Calculated properties

ZrAuCu(100) surface in I4mm, No. 107, 8.5 Å film | mBEEF | electronic density of states near the Fermi level (within about 0.2 eV) 0.611 states/eV per atom
copper sesquioxide in Cmmm, No. 65, neutral point defect $\mathrm{Cu_{i}}$, 30-atom cell | GAM | electronic density of states near the Fermi level (within about 0.4 eV) 0.638 states/eV per atom | spin polarisation of the electronic states near the Fermi level -5.78 % | M$_{tot}$ per cell 5.356 μ_B | maximum spin magnetic moment on a single atom 0.383 μ_B
wolframite-type scandium orthotantalate, point defect $\mathrm{Y_{Sc}}$, 1 in 4 | GGA-PBEsol | energy of substitution -0.12 eV
NbMo$_{2}$SSe$_{5}$ in Cm, No. 8, freestanding sheet, 1 layer | r2SCAN+rVV10 | electronic density of states near the Fermi level (within about 0.2 eV) 0.374 states/eV per atom
Na$_{4}$TlI$_{5}$(010) surface in Immm, No. 71, 13.2 Å film | PBEsol+D3 | IP 5.56 eV
Ga$_{2}$Al$_{4}$N$_{3}$P$_{3}$ in Cm, No. 8, neutral point defect $\mathrm{V_{N}}$ (site 2 of 3), 24-atom cell, from the pure elements | PET-OMat-S (machine-learned potential) | formation enthalpy 3.22 eV
Ca$_{3}$InGa(001) surface in Cmcm, No. 63, 7.9 Å film | GGA-PBEsol (remark: doubtful) | electronic density of states near the Fermi level (within about 0.2 eV) 0.805 states/eV per atom
Ag$_{3}$Mn$_{3}$VSe$_{8}$ in R$\bar{3}$m, No. 166 | r²SCAN | electronic density of states near the Fermi level (within about 0.4 eV) 0.376 states/eV per atom | spin polarisation of the electronic states near the Fermi level 91.05 % | maximum spin magnetic moment on a single atom 4.041 μ_B
Ga$_{4}$BP$_{5}$ in R3m, No. 160, neutral point defect $\mathrm{Ga_{P}}$ (site 3 of 5), 40-atom cell | r2SCAN+D3(BJ) | theoretical E$_{LUMO}$ − E$_{HOMO}$ 0.000 eV
Ag3Hg2In3Se8 in P-4 | r2SCAN+D4 | cell volume per atom 28.1 Å³/atom
Ag4Al5 in P-1 | GGA-PBEsol | electronic density of states near the Fermi level (within about 0.4 eV) 0.324 states/eV per atom
Ti3V2N4 in C2/m | DFT-LDA (remark: doubtful: it includes the strain energy of another functional's geometry) | heat of formation -2.04 eV per atom
Al$_{2}$BP$_{3}$, (100)-oriented film, about 7 Å thick (on the ordered crystal's own axes), with Sb for the outermost P | HISS | theoretical energy gap 1.10 eV
AuSnBi(11$\bar{2}$0) surface in P3m1, No. 156, 4.2 Å film | GGA-PBEsol | avg. NN distance r$_{NN}$ 2.768 Å | slab thickness d between the centres of the outermost atoms 2.173 Å | shortest interatomic distance 2.741 Å
RbKCa$_{2}$Sb$_{2}$ in P4mm, No. 99, point defect $\mathrm{Sr_{Rb}}$, 1 in 4 | EV93 | M$_{tot}$ per cell 0.999 μ_B | maximum spin magnetic moment on a single atom 0.038 μ_B
AlSnS$_{2}$(100) surface in I4/mcm, No. 140, 7.8 Å film | PET-OMat-S (machine-learned potential) | specific surface energy 0.07 J/m^2
GeBi$_{2}$Te$_{4}$ in R$\bar{3}$m, No. 166, point defect $\mathrm{Pd_{Ge}}$, 1 in 4 | GGA-PBEsol | M$_{tot}$ per cell 0.000 μ_B | maximum spin magnetic moment on a single atom 0.000 μ_B
VMoF$_{6}$ in R$\bar{3}$, No. 148 | LDA+U | maximum spin magnetic moment on a single atom 2.255 μ_B
Ag$_{2}$HgO$_{4}$ in I4$_{1}$/a, No. 88 | optB88-vdW (remark: doubtful) | reciprocal of the direction-averaged inverse hole effective mass 2.963 m0
GdPdBi(110) surface in F$\bar{4}$3m, No. 216, 4.7 Å film | r²SCAN | IP 3.51 eV
NbMoS2Se2 in P-6m2, neutral Mo vacancy, 24-atom cell | r2SCAN+D3(BJ) | avg. 1NN radial relaxation around the defect (+ outward, − inward) 0.005 Å | max. displacement of host atoms 0.056 Å
pentacopper silicide(10$\bar{1}$0) surface in P$\bar{6}$2m, No. 189, 7.6 Å film | GGA-PBEsol (remark: doubtful) | workfunction 4.56 eV
elemental tin, (110)-oriented film, about 8 Å thick, with Ge for the outermost Sn | GGA-PBEsol | workfunction 4.06 eV
Zr2Ru3NiSi2Ge in Amm2 | HSE | heat of formation -0.73 eV per atom